Simulation summary

We ran r2SCAN ΔSCF on r2SCAN+rVV10 geometries on a Cl atom (bonded to Ta) of intact adsorbed TaCl5 on HfO₂ (amorphous, 6.7 surface OH per nm²) (coverage 0.84 per nm²) (remark: its lab check passed, but had no case like this; one small patch, and a learned potential made the glass; a bond of the surface opens) and found that its Cl 2p3/2 core-level binding energy (CLBE, from the surface's pre-adsorption vacuum level, aligned to one measured peak) is 203.72 eV.